Simulation summary

| Formula | Space group | System | Functional | Remark | Formation energy from the elements [eV/atom] | measured |
|---|---|---|---|---|---|---|
| FeMn₃Pd₃ | Cm | - | HSE | not the ground state; doubtful: it includes the strain energy of another functional's geometry | -0.28 | - |
| MgGeO3 | P21/m | - | r²SCAN+D3(BJ) | - | -2.37 | MgGeO3 (phase not stated): formation enthalpy -1208.3 kJ/mol (298 K) |
| ZrCrNb₂C₄ | C2/m | - | MACE-MPA-0 (machine-learned potential) | - | -0.42 | - |
| ordered PtS₀.₂₅Se₁.₅Te₀.₂₅ | P3m1 | - | HSE06+D3(BJ) | doubtful: it relaxed to a cell whose proportions differ from the given one's by over 8% | -0.46 | - |
| Hf₂TiN | Cmmm | - | GGA-PBEsol | - | -0.89 | - |
| Ba3LaCu4 | P4/mmm | - | HSE | doubtful: it includes the strain energy of another functional's geometry | -0.01 | - |
| Sc₃FeSn | Pm-3m | - | r²SCAN | - | -0.10 | - |
| Ti₃V₃MoNi | R-3 | - | HSE | - | -0.01 | - |
| ordered Mg₀.₅Zn₀.₅PbTe₂ | Pmm2 | - | SCAN | doubtful: it includes the strain energy of another functional's geometry | -0.39 | - |
| ordered Zr₀.₅Ti₁.₅Pt₂InSb | C2 | - | PET-OMat-S (machine-learned potential) | - | -0.80 | - |
| UCoGa5 | P4/mmm | - | GGA-PBEsol | - | -0.33 | - |
| NaPtO₆I | P312 | - | GGA-PBEsol | - | -0.84 | - |
| Nb₈CuNi₃Pt₁₂ | R-3m | - | HSE | doubtful: it includes the strain energy of another functional's geometry | -0.37 | - |
| ordered CuGa₀.₅Al₀.₅SSe | C2 | - | MACE-MPA-0+D3(BJ) (machine-learned potential) | - | -0.65 | - |
| Ta6CAs5 | Amm2 | - | PET-MAD-S 1.6 (machine-learned potential) | - | -0.05 | - |
| Al₂BN₂As | P3m1 | - | GGA-PBEsol | - | -0.64 | - |
| Mo₃MnIn₂C₂ | P3m1 | - | BEEF-vdW | doubtful: it includes the strain energy of another functional's geometry | 0.00 | - |
| TaMoSi2C4 | P3m1 | P3m1 order with 10% unlike pairs | OFR2 | doubtful: it includes the strain energy of another functional's geometry | 0.06 | - |
| HfVSi | P4/nmm | - | SevenNet-0 (machine-learned potential) | - | -0.74 | - |
| Ru2N | I41/amd | - | r²SCAN | - | 0.47 | - |
| TiO₂ | I4₁/amd | - | GGA-PBEsol | - | -2.99 | TiO2 (tetragonal (γ)): formation enthalpy -944 kJ/mol (298 K) |
| TiMnIrGe | F-43m | - | r²SCAN | - | -0.52 | - |
| Sc₄CP₂ | I4/mmm | - | r²SCAN | - | -1.13 | - |
| MoInO₂ | R-3m | - | r²SCAN | - | -1.41 | - |
| ZnBH5 | C2/c | - | HSE | - | 0.04 | - |
| ordered InSbS₀.₅Te₂.₅ | - | two-dimensional (2D) nanosheet | r²SCAN | doubtful: it includes the strain energy of another functional's geometry | -0.26 | - |
| Pb₂SnCd₂Se₅ | I4mm | - | TPSS | doubtful: it includes the strain energy of another functional's geometry | -0.52 | - |
| Ti₂CSb | P6₃/mmc | - | HSE | - | -0.81 | - |
| SrIr₃Zn₂ | P6/mmm | - | GGA-PBEsol | - | -0.20 | - |
| La₄Au₃Pb | Pmm2 | - | WC | - | -0.68 | - |
| Sc₅Co₄Sb | P4/mmm | - | HSE | doubtful: it relaxed to a cell whose proportions differ from the given one's by over 8% | -0.53 | - |
| Lu₂NO | R-3m | - | HSE | doubtful: it includes the strain energy of another functional's geometry | -2.42 | - |